DFT results

We ran DFT (r2SCAN) on a neutral Ge-on-As antisite in La$_{2}$Ni$_{2}$GeAs [#187] (24-atom cell, from the pure elements) and found that its formation energy is 1.4 eV. We ran hybrid DFT (HSE06) on the (101) surface plane of tetragonal MoO$_{2}$ (10.4 Å film) and found that its work function is 4.5 eV. Measurements on MoO2 (P21/c) find a work function of 5.9 eV (photoemission spectroscopy). When a neutral missing As atom (site 2 of 5) in In$_{8}$P$_{3}$As$_{5}$ [#156] (48-atom cell, from the pure elements) is calculated with OFR2 (remark: doubtful: it includes the strain energy of another functional's geometry), the formation energy is 2.5 eV. We ran SOGGA on a Pt substitutional on Ni in RhNiSi$_{2}$ [#99] (1 in 8) and found that its density of states within about 0.4 eV of the Fermi level is 0.378 states/eV per atom. When a neutral missing Pd atom in Pd$_{2}$AgCu$_{5}$ [#139] (32-atom cell) is calculated with DFT (r2SCAN), the mean outward shift of the defect site's first shell of neighbours is -0.044 Å and the largest shift of a host atom is 0.102 Å. We ran DFT (r2SCAN) on a Zr substitutional on Al (site 1 of 2) in SrAl$_{4}$O$_{7}$ [#15] (1 in 8) and found that its theoretical widest gap near the Fermi level is 4.031 eV and its theoretical gap between filled and empty levels is 0.611 eV. In experiments on SrAl4O7 (C2/c), the optical gap is 5.11 eV (powder, doped with 15% Dy3+, combustion synthesis, UV absorption). When the (10-10) surface plane of K2UF6 (potassium hexafluorouranate(IV)) [#189] (slab thickness = 5.7 Å) is calculated with DFT (r2SCAN), the largest spin moment on one atom is 1.676 μB. When Cr2MnZnF8 [C2/m] is calculated with vdW-DF2 (remark: not the ground state), the net magnetic moment is 1.1 μB per atom.